Computed values

Task: estimate the DFT-r2SCAN result for Nb7Ru6B8 (P6/m, no. 175).
Answer: colour CIELAB (C*) 3

Q: What does DFT-r2SCAN give for Co4Al3Si (P4/mmm, no. 123)?
A: The colour CIELAB (C*) is 4.

Q: What does DFT-r2SCAN give for Cr2GeC MAX phase (P63/mmc)?
A: The colour CIELAB (a*) is 2.

Q: What does DFT-r2SCAN give for Pd7Al3 (C2/m, no. 12)?
A: The colour CIELAB (a*) is 0.00.

Task: estimate the DFT-r2SCAN result for Co7Ir (Fm-3m, no. 225).
Answer: colour CIELAB (b*) 3 and colour CIELAB (C*) 3

Q: What does DFT-r2SCAN give for Sc2Rh5CuB2 (P4/mbm, no. 127)?
A: The colour CIELAB (b*) is 3 and the colour CIELAB (C*) is 3.